{"formula": "La4PtO8", "sg": "Cmmm", "case": "at 6 GPa", "xc": "HSE06", "electron effective mass m* [m₀]": 0.50}
{"formula": "SnSeO", "sg": "P31", "case": "+1% biaxial strain in the (0001) plane", "xc": "PBEsol", "electron effective mass m* [m₀]": 0.24}
{"formula": "Li5BiO5", "sg": "C2/m", "xc": "PBEsol", "electron effective mass m* [m₀]": 0.54}
{"formula": "Al2Se3", "sg": "Pna21", "case": "-0.8% uniaxial deformation along [100]", "xc": "PBEsol", "remark": "doubtful", "electron effective mass m* [m₀]": 0.14}
{"formula": "SrCuSCl", "sg": "P4/nmm", "xc": "r2SCAN", "electron effective mass m* [m₀]": 0.40}
{"formula": "Rb2SiF6", "sg": "Fm-3m", "case": "same cell size and shape as Cs2SiF6", "xc": "r2SCAN", "electron effective mass m* [m₀]": 0.57}
{"formula": "CoGaO3", "sg": "P63/mmc", "xc": "r2SCAN", "electron effective mass m* [m₀]": 2.04}
{"formula": "Pb3Cd2S5", "sg": "I4/mmm", "case": "(100) plane strained biaxially by -1.5%", "xc": "r2SCAN", "remark": "doubtful", "electron effective mass m* [m₀]": 0.24}